DFT results

GaN with an a-Si0.6La0.4O1.8 overlayer | dielectric-dependent PBE0 (remark: a learned potential made the glass) | theoretical band gap of the dielectric: 7.354 eV
Ir(001)/sinoite-structured Si2N2O(110) | r2SCAN+rVV10 (remark: this method failed its lab check) | work of separation W_sep: 2.44 J m-2 | work of adhesion (lesser of the work of separation and twice the metal surface energy): 2.44 J m-2 | contact angle: 108 °
Si with an a-Ba0.8Nb0.2O1.3 overlayer | r2SCAN with hybrid band edges (remark: a learned potential made the glass; this method failed its lab check) | conduction band offset ΔEc (positive if lower in Si): 1.094 eV | valence band offset ΔEv (positive if lower in Ba0.8Nb0.2O1.3): 2.401 eV
Hf3Si2 on InAs(001) | r2SCAN with HSE06 band edges (remark: this method failed a lab check: a barrier's change between two contacts on one III–V crystal; this method failed a lab check: a barrier's change between two nitrides or other such compounds on Si or Ge) | barrier height ΦBn: -0.38 eV | barrier height ΦBp: 0.63 eV
largely disordered AlIr on amorphous HfO2 with 7 O/nm² between them | r2SCAN with HSE06 band edges (remark: a learned potential made the glass; doubtful) | barrier height ΦBp: 3.356 eV
I4/mmm Ca4As2O(001) on P42/m PdS(001) | r2SCAN+rVV10 with HSE06 band edges | valence band offset ΔEv (positive if lower in PdS): 0.95 eV | conduction band offset ΔEc (positive if lower in PdS): 1.93 eV
InAlN (In content 12.5%)/AlGaN (Al content 37.5%) interface on AlN(0001) | HSE06 with spin–orbit coupling | conduction band offset ΔEc (positive if lower in In0.125Al0.875N): -0.147 eV | theoretical band gap of In0.125Al0.875N: 4.462 eV | theoretical band gap of Al0.375Ga0.625N: 4.133 eV
β-Al0.5Ga1.5O3/β-Al0.5In0.25Ga1.25O3 on β-Ga2O3(001) | a dielectric-dependent hybrid with spin–orbit coupling | conduction band offset ΔEc (positive if lower in β-Al0.5Ga1.5O3): -0.204 eV | theoretical band gap of β-Al0.5Ga1.5O3: 5.391 eV | theoretical band gap of β-Al0.5In0.25Ga1.25O3: 5.159 eV
C2/m CoGe(100) on P2/c MgWO4(110) | r2SCAN+rVV10 | smallest cross-interface atomic separation: 1.92 Å | interface dipole barrier: 0.20 eV
largely disordered Ir3Sr gate on a-Al2O3 | DFT-r2SCAN (remark: a learned potential made the glass) | vacuum work function of the electrode cleaved from the insulator: 2.572 eV | work of separation with slabs frozen at the interface geometry: 3.173 J m-2
ZrNi3 on AlN(000-1) | r2SCAN with HSE06 band edges (remark: this method failed its lab check) | barrier height ΦBn: 2.37 eV | barrier height ΦBp: 3.24 eV
body-centered tetragonal In(001) deposited on cubic CdTe(100) | r2SCAN+rVV10 | smallest cross-interface atomic separation: 3.04 Å | interface dipole barrier: -0.52 eV
body-centered tetragonal In(101)/4H-CdBr2(0001) [4H polytype] | r2SCAN+rVV10 with HSE06 band edges (remark: this method failed a lab check: a barrier's change between two metals on one substrate) | barrier height ΦBn: 0.15 eV | barrier height ΦBp: 3.74 eV
amorphous Nd0.6Ga0.4O0.91N0.39 on InP | r2SCAN with hybrid band edges (remark: a learned potential made the glass; this method failed its lab check; 4f levels left out) | conduction band offset ΔEc (positive if lower in InP): 1.635 eV | valence band offset ΔEv (positive if lower in Nd0.6Ga0.4O0.91N0.39): 0.602 eV
trigonal CaMg2N2(10-11) on triclinic CaGe2O5(100) | r2SCAN+rVV10 with HSE06 band edges | valence band offset ΔEv (positive if lower in CaGe2O5): 3.42 eV | conduction band offset ΔEc (positive if lower in CaGe2O5): 2.06 eV
crystalline Ta3NbN4 gate on a-HfO2 | r2SCAN with HSE06 band edges (remark: a learned potential made the glass; doubtful) | barrier height ΦBp: 3.074 eV
NiSi–Si(001) interface, with segregated O | DFT-r2SCAN | specific interface energy γi: 0.55 J m-2
rhombohedral HgIn(11-20) deposited on orthorhombic Si2CN4(100) | r2SCAN+rVV10 | smallest cross-interface atomic separation: 2.18 Å | interface dipole barrier: -1.26 eV
cubic Ni3Ge(111) deposited on trigonal ZrSe2(0001) | r2SCAN+rVV10 | smallest cross-interface atomic separation: 2.39 Å | interface dipole barrier: -0.23 eV
4H-SiC with an a-La0.7Ga0.3O1.5 overlayer | DFT-r2SCAN (remark: a learned potential made the glass) | dielectric film density: 5.766 g cm⁻³ | ε∞ of the gate dielectric: 3.942
1L-PbI2 on a Ni(111) electrode | r2SCAN+rVV10 with HSE06 band edges (remark: this method failed a lab check: a barrier's change between two contacts, against spectra) | barrier height ΦBp: 2.774 eV
orthorhombic NiGe(001)/tetragonal Ba2HfS4(001) | r2SCAN+rVV10 with HSE06 band edges (remark: this method failed a lab check: a barrier's change between two metals on one substrate) | barrier height ΦBn: -0.25 eV | barrier height ΦBp: 1.88 eV
I4/mmm SrGa4(112) on P4/mmm FePd(001) | r2SCAN+rVV10 | work of separation W_sep: 2.71 J m-2 | smallest cross-interface atomic separation: 2.50 Å | Φ(SrGa4) − Φ(FePd): -0.59 eV
Pbca PdSe2(001) on P63/mmc Sc2O2S(0001) | r2SCAN+rVV10 with HSE06 band edges | valence band offset ΔEv (positive if lower in Sc2O2S): 0.63 eV